Ge$_9$Pd$_{25}$ (P$\bar{3}$, no. 147), Sb-for-Ge substitution (8-fold site), 1 out of 9
functional: r²SCAN
density of electronic states g(E) within roughly 0.4 eV on either side of the Fermi level: 0.397 states/eV per atom

CuO$_2$Rb (C2/c, no. 15), K-for-Rb substitution, 1 out of 8
functional: HSE
remark: doubtful: it includes the strain energy of another functional's geometry
ΔE$_{sub}$: -0.05 eV

AlF$_7$MgNa$_2$ (Imma, no. 74), neutral F vacancy (next to 2 Mg), cell size N$_{atoms}$ = 44
functional: GGA-PBEsol
computed largest eigenvalue gap in the neighborhood of the Fermi level: 5.252 eV
computed E$_{LUMO}$ − E$_{HOMO}$: 0.535 eV

W2ReO9 (Cmmm), neutral O vacancy (site 2 of 4), 24-atom cell, from the pure elements
functional: AM05
remark: doubtful: it includes the strain energy of another functional's geometry
defect formation energy: 4.36 eV

Hf$_5$Ni$_2$Ru$_4$Sc (I4/mmm, no. 139)
functional: MACE-MPA-0 (machine-learned potential)
cell volume per atom: 16.7 Å³ per atom

Fe$_4$NbRh (F$\bar{4}$3m, no. 216), Hf-for-Nb substitution, 1 out of 4
functional: PBEsol+DMFT
largest paramagnetic-state d-shell local moment at long times: 1.197 Bohr magnetons
maximum instantaneous local moment of a d shell: 2.089 Bohr magnetons

CSi$_2$Ti$_6$ (P$\bar{6}$2m, no. 189)
functional: MS-PBEl
cell volume per atom: 14.2 Å³ per atom

MgZnO2 (C222)
functional: HSE
computed largest eigenvalue gap in the neighborhood of the Fermi level: 3.713 eV
computed E$_{LUMO}$ − E$_{HOMO}$: 3.713 eV
measured: Mg0.5Zn0.5O (alloy): band gap = 4.5 eV (film, metastable solid solution)

AgMgPdPt (Pmmm, no. 47), neutral antisite Mg on the Pd sublattice, cell size N$_{atoms}$ = 32
functional: r²SCAN
density of electronic states g(E) within roughly 0.4 eV on either side of the Fermi level: 0.300 states/eV per atom

Ni$_2$SbZr$_2$(100) surface (P4/mbm, no. 127), thickness t = 10.2 Å
functional: r²SCAN
surface energy γ: 1.75 J/m²

Ru$_2$WZn(110) surface (P4/mmm, no. 123), thickness t = 4.3 Å
functional: r²SCAN+D3(BJ)-ATM
density of electronic states g(E) within roughly 0.2 eV on either side of the Fermi level: 0.948 states/eV per atom

WCo3Al2 (P4/mmm), (101) surface, 7.9 Å film
functional: GGA-PBEsol
vacuum work function: 4.26 eV

Hf$_2$IrNZr (Cmcm, no. 63)
functional: PET-OMat-S (machine-learned potential)
remark: without LO-TO splitting
highest-frequency Γ mode without LO–TO splitting: 489 1/cm

NiPd$_3$Si$_4$ (Pm, no. 6), Ga-for-Si substitution (site 2 of 4), 1 out of 16
functional: r²SCAN+SOC
remark: doubtful: it includes the strain energy of another functional's geometry
ΔE$_{sub}$: -0.34 eV

Mo$_3$Si$_4$Ti$_2$ (P2$_1$/c, no. 14), Al-for-Si substitution (next to 4 Mo, 1 Si and 4 Ti), 1 out of 16
functional: r²SCAN
lattice parameter along the a axis: 6.582 angstrom
unit cell dimension b: 6.634 angstrom
c-axis length: 6.434 angstrom
mean dopant–neighbour distance over the 9 closest atoms: 2.666 angstrom
atomic volume change ΔΩ/Ω$_0$: 0.515 %

O$_5$TiV$_2$(001) surface (Cmcm, no. 63), thickness t = 14.6 Å
functional: r²SCAN+D3(BJ)-ATM
remark: doubtful: the result may have an error that comes from the set-up or the analysis
highest spin moment of any atom: 1.602 Bohr magnetons